{"compound": "W4Si3Ge5", "space_group": "#44", "method": "PET-OMAD-S (machine-learned potential)", "transverse acoustic velocity v_T in polycrystalline form [km s⁻¹]": 3.613, "θ_D from the mean sound velocity [K]": 488.8}
{"compound": "Pb2Sn2SeSTe2", "space_group": "#6", "method": "PET-MAD-S 1.6 (machine-learned potential)", "remark": "without LO-TO splitting", "ω_max(Γ) [cm^-1]": 181}
{"compound": "Sc2Au2CuAg", "space_group": "#139", "method": "PET-MAD-S 1.6 (machine-learned potential)", "compression modulus [GPa]": 106}
{"compound": "Ca4Au2AsP", "space_group": "P2/m", "method": "HISS", "average electron effective mass [m_0]": 0.23}